Simulation summary

With ωB97X-D3(BJ), we obtain for gaseous Co(CO)2(NO)(OH2) (name: aquadicarbonyl(nitrosyl)cobalt) a Co–C interatomic distance (central atom to ligand) of 1.841 angstrom, a d(Co–N) of 1.720 angstrom, a Co–O interatomic distance (central atom to ligand) of 2.208 angstrom, a bond angle ∠(C–Co–C) of 103 deg, a minimum bond angle θ(C–Co–N) of 120 deg and a largest angle subtended at Co by C and N of 121 deg.
With ωB97X-D3(BJ), we obtain for gaseous Co(CO)(NO)(PH3)⁻ (doublet, anion of: carbonyl(nitrosyl)(phosphine)cobalt) a d(Co–C) of 1.748 angstrom, a d(Co–N) of 1.716 angstrom, a d(Co–P) of 2.116 angstrom, a C-Co-N bond angle of 138 deg, a C-Co-P bond angle of 98 deg and a N-Co-P bond angle of 123 deg.
With ωB97X-D3(BJ), we obtain for the transition state of the gas-phase protolysis CoCp(CO)2 + N2H4 → Co(NH2NH)(CO)2 + CpH (singlet path) a breaking Co–C bond length of 4.15 angstrom, a MBO of the breaking Co–C bond of 0.00, a breaking H–N bond length of 1.27 angstrom, a MBO of the breaking H–N bond of 0.41, an interatomic distance R(Co-N) of the incipient bond of 1.87 angstrom and a MBO of the forming Co–N bond of 1.15.
Calculations on the transition state of the gas-phase reaction CoCp(CO)2 + Si(OH)(NH2)3 → Co(OSi(NH2)3)(CO)2 + CpH (singlet path; second reactant: a molecular model of a silanol on nitride; surface modeled: silicon nitride) with ωB97X-D3(BJ) (remark: another of the model's groups binds in the highest saddle, which may lie too low) yield a breaking Co–C bond length of 2.61 angstrom, a MBO of the breaking Co–C bond of 0.34, a breaking H–O bond length of 1.23 angstrom, a MBO of the breaking H–O bond of 0.39, an interatomic distance R(Co-O) of the incipient bond of 1.98 angstrom and a MBO of the forming Co–O bond of 0.47.
With ωB97X-D3(BJ), we obtain for the product complex of the gas-phase silylation Co(CH2CHCH2)(CO)3 + SiH4 → Co(SiH3)(CO)3 + CH3CHCH2 (singlet) a Co–C separation for the bond that undergoes scission in the reaction of 2.09 angstrom, a Mayer bond order (MBO) of the Co–C bond cleaved during the reaction of 1.15, a H–Si separation for the bond that undergoes scission in the reaction of 4.46 angstrom, a Mayer bond order (MBO) of the H–Si bond cleaved during the reaction of 0.00, a d(Co–Si) for the bond formed by the reaction of 2.29 angstrom and a Mayer bond order of the Co–Si bond formed in the reaction of 0.81.
With ωB97X-D3(BJ), we obtain for the product complex of the gas-phase ligand exchange Co(CH2CHCH2)(CO)3 + SiH3N(CH3)2 → Co(N(CH3)2)(CO)3 + SiH3CH2CHCH2 (spin-zero state) a Co–C separation for the bond that undergoes scission in the reaction of 2.11 angstrom, a Mayer bond order (MBO) of the Co–C bond cleaved during the reaction of 1.13, a Si–N separation for the bond that undergoes scission in the reaction of 2.57 angstrom, a Mayer bond order (MBO) of the Si–N bond cleaved during the reaction of 0.15, a d(Co–N) for the bond formed by the reaction of 1.98 angstrom and a Mayer bond order of the Co–N bond formed in the reaction of 0.69.
With ωB97X-D3(BJ), we obtain for an intermediate of the gas-phase protolysis CoCp2 + HI → CoCpI + CpH (doublet, whose only reacting bonds are the old Co-C and the new H-C) a Co–C separation for the bond that undergoes scission in the reaction of 2.07 angstrom, a Mayer bond order (MBO) of the Co–C bond cleaved during the reaction of 2.10, a H–I separation for the bond that undergoes scission in the reaction of 2.34 angstrom, a Mayer bond order (MBO) of the H–I bond cleaved during the reaction of 0.31, a d(Co–I) for the bond formed by the reaction of 4.16 angstrom and a Mayer bond order of the Co–I bond formed in the reaction of 0.06.
Calculations on gaseous Co(CO)2(NO)⁺ (doublet, cation of: dicarbonyl(nitrosyl)cobalt) with ωB97X-D3(BJ) yield a Co–C interatomic distance (central atom to ligand) of 1.969 angstrom, a d(Co–N) of 1.797 angstrom, a bond angle ∠(C–Co–C) of 103 deg, a minimum bond angle θ(C–Co–N) of 128 deg and a largest angle subtended at Co by C and N of 129 deg.